elementary step (CH$_{3}$)$_{3}$CNH$_{2}$* + * → CH$_{3}$C(CH$_{2}$)(CH$_{3}$)NH$_{2}$* + H* on Pt(111) / rev-vdW-DF2 / TS C···H distance (bond cleavage): 1.51 Å / absolute value of the transition-state imaginary frequency, frozen slab: 921 cm⁻¹ / net QTAIM charge on the adsorbate in the transition state: 0.37 e / ZPE difference between transition state and initial state: -0.14 eV
elementary step CH3CH2C(O)CHCCCH* + * → CH2CH2C(O)CHCCCH* + H* on Ir(100) / rev-vdW-DF2 / TS C···H distance (bond cleavage): 1.45 Å / absolute value of the transition-state imaginary frequency, frozen slab: 882 cm⁻¹ / net QTAIM charge on the adsorbate in the transition state: -0.81 e / ZPE difference between transition state and initial state: -0.12 eV
surface reaction CH$_{3}$OH(ads) → CH$_{2}$OH(ads) + H(ads) on Cp-covered Ru(0001) (1.9 Cp nm⁻²), surface cell area 1.59 nm² / rev-vdW-DF2 / TS C···H distance (bond cleavage): 1.47 Å / absolute value of the transition-state imaginary frequency, frozen slab: 952 cm⁻¹ / net QTAIM charge on the adsorbate in the transition state: -0.19 e / ZPE difference between transition state and initial state: -0.17 eV
reaction MoH2Cp2* → MoH2(cyclo[CCHCHCHCH])(Cp)* + H* on Si-terminated tetragonal MoSi2(112) precovered with 3.6 N(CH3)2 per nm², surface cell area 1.65 nm² / rev-vdW-DF2 / TS C···H distance (bond cleavage): 1.21 Å / absolute value of the transition-state imaginary frequency, frozen slab: 86 cm⁻¹ / net QTAIM charge on the adsorbate in the transition state: 0.11 e / ZPE difference between transition state and initial state: -0.07 eV
reaction Cu(hfac)(cod)* → Cu(CF3C(O)CC(CF3)O)(cod)* + H* on Al-terminated θ-CuAl2(001) precovered with 15.9 Al per nm², 1.83 nm² cell, cod: 1,5-cyclooctadiene, hfac: hexafluoroacetylacetonate / rev-vdW-DF2 (remark: the surface itself rearranges) / TS C···H distance (bond cleavage): 1.89 Å / absolute value of the transition-state imaginary frequency, frozen slab: 859 cm⁻¹ / net QTAIM charge on the adsorbate in the transition state: -2.76 e / ZPE difference between transition state and initial state: -0.22 eV
bond-breaking step that turns adsorbed CH$_{3}$CCHCCH$_{3}$ into adsorbed CH$_{3}$CCHCCH$_{2}$ plus hydrogen adatom on Co/Si-terminated CoSi$_{2}$(110) / rev-vdW-DF2 / TS C···H distance (bond cleavage): 1.66 Å / absolute value of the transition-state imaginary frequency, frozen slab: 818 cm⁻¹ / net QTAIM charge on the adsorbate in the transition state: -1.59 e / ZPE difference between transition state and initial state: -0.18 eV
the reaction Ni(iPr-dad)2* → Ni(CH3CH(CH3)NCHCHNC(CH3)CH3)(iPr-dad)* + H* on Al/Ni-terminated NiAl(110) precovered with 7.3 CH3 per nm², 1.64 nm² cell, iPr-dad: 1,4-diisopropyl-1,4-diazabutadiene / rev-vdW-DF2 (remark: the barrier may be too high, as the path starts above the reactants' lowest state) / TS C···H distance (bond cleavage): 1.83 Å / absolute value of the transition-state imaginary frequency, frozen slab: 401 cm⁻¹ / net QTAIM charge on the adsorbate in the transition state: -0.04 e / ZPE difference between transition state and initial state: -0.20 eV
formation of adsorbed 1,5-cyclooctadiene and H* from cyclo[CH$_{2}$CH$_{2}$CH$_{2}$CHCH$_{2}$CH$_{2}$CHCH]* on Rh(100), cod: 1,5-cyclooctadiene / rev-vdW-DF2 / TS C···H distance (bond cleavage): 1.37 Å / absolute value of the transition-state imaginary frequency, frozen slab: 305 cm⁻¹ / net QTAIM charge on the adsorbate in the transition state: -0.09 e / ZPE difference between transition state and initial state: -0.09 eV
the reaction CH3CCH* → CH2CCH* + H* on Hf/N-terminated HfN(100) / rev-vdW-DF2 / TS C···H distance (bond cleavage): 1.66 Å / absolute value of the transition-state imaginary frequency, frozen slab: 1021 cm⁻¹ / net QTAIM charge on the adsorbate in the transition state: -1.54 e / ZPE difference between transition state and initial state: -0.18 eV
the reaction CH2CHCHC* → CHCHCHC* + H* on Al-terminated Ni2Al3(10-11) / rev-vdW-DF2 / TS C···H distance (bond cleavage): 1.73 Å / absolute value of the transition-state imaginary frequency, frozen slab: 938 cm⁻¹ / net QTAIM charge on the adsorbate in the transition state: -3.22 e / ZPE difference between transition state and initial state: -0.15 eV